Computed values

Task: estimate the RPBE//rev-vdW-DF2 result for atomic H adsorbed on Mo(110) precovered with 12.5 NH per nm² (1.12 nm² cell) (remark: the same calculation in rev-vdW-DF2 missed its lab check on clean surfaces).
Answer: formation energy relative to H2(g) -0.21 eV and ΔΔE_ads vs. clean surface (positive = weaker binding) 0.37 eV

Q: What does RPBE//rev-vdW-DF2 give for RuCl2(CO)2* on Ru(0001) (remark: the same calculation in rev-vdW-DF2 missed its lab check)?
A: The formation energy relative to Ru(s), CH4(g), H2O(g), HCl(g) and H2(g) is 1.68 eV.

Q: What does RPBE//rev-vdW-DF2 give for adsorbed CHCHC on Rh(111) with preadsorbed N at 4.0 atoms/nm² (1.01 nm² cell) (remark: the same calculation in rev-vdW-DF2 missed its lab check on clean surfaces)?
A: The formation energy referenced to gas-phase CH4 and H2 is 4.58 eV and the ΔΔE_ads vs. clean surface (positive = weaker binding) is 0.35 eV.

Q: What does DD-PBE0 give for F on O's site in amorphous InGaZnO4 of low density (4.75 g/cm³) (at an O site originally bonded to Ga at 1.84 Å, Ga at 2.02 Å, In at 2.25 Å, Zn at 2.35 Å, Fermi level at the conduction band minimum, against ½F2 and ½O2) (remark: a learned potential made the glass; not checked against measurements; one site in one model)?
A: The E_form, charge state +1 is -0.03 eV.